We ran ωB97M-V//ωB97X-D3(BJ) on the gas-phase dissociation c-C4HF7⁻ (much stretched) → c-C4F7⁻ + H (parent molecule: heptafluorocyclobutane) (remark: not checked against measurements) and found that its ΔE_diss(0 K) is 1.44 eV.
We ran ωB97M-V//ωB97X-D3(BJ) on Cl loss from CrOCl3⁺ to give CrOCl2⁺ in the gas phase (remark: not checked against measurements; unsure, as CCSD(T) disagrees; the double hybrid and the other functionals disagree) and found that its ΔE_diss(0 K) is 2.36 eV.
We ran ωB97M-V//ωB97X-D3(BJ) on I loss from MnI(CO)3⁺ to give Mn(CO)3⁺ in the gas phase (remark: not checked against measurements; far from the other functionals) and found that its ΔE_diss(0 K) is 2.37 eV.
We ran ωB97M-V//ωB97X-D3(BJ) on gas-phase elimination of an atomic hydrogen anion from SiHClI⁻ to leave SiClI (remark: not checked against measurements) and found that its ΔE_diss(0 K) is 3.85 eV.
We ran ωB97M-V//ωB97X-D3(BJ) on the gas-phase reaction Ni(PF3)4⁻ → Ni(PF3)3 + PF3⁻ (remark: not checked against measurements) and found that its ΔE_diss(0 K) is 2.39 eV.
We ran ωB97M-V//ωB97X-D3(BJ) on the gas-phase dissociation Ti(NMe2)(OH)3⁻ → Ti(NMe2)(OH)2⁻ + OH (remark: not checked against measurements; a ground state's spin is unsure) and found that its ΔE_diss(0 K) is 4.91 eV.
We ran ωB97M-V//ωB97X-D3(BJ) on the gas-phase dissociation MoCpCl⁺ → MoCl + Cp⁺ (remark: not checked against measurements) and found that its ΔE_diss(0 K) is 5.51 eV.
When the gas-phase dissociation AlH2(iBu)⁺ → AlH(iBu)⁺ + H is calculated with ωB97M-V//ωB97X-D3(BJ) (remark: not checked against measurements), the ΔE_diss(0 K) is 0.99 eV.